Simulation summary

According to TASK, a V_O–H complex near the o-Hf0.5Zr0.5O2(100)/a-SiO2 interface (0.3 Å into the orthorhombic Hf0.5Zr0.5O2 from interface 2) (remark: one site in one model; the passivant doesn't stay bonded at the defect; a nearby site is lower; a lower state of another sort isn't counted; includes a wider rearrangement of the stack; its depth differs with its charge; the same calculation in HSE06 missed its lab check) has an ε(+3/+1) − E_VBM (orthorhombic Hf0.5Zr0.5O2) of 2.20 eV.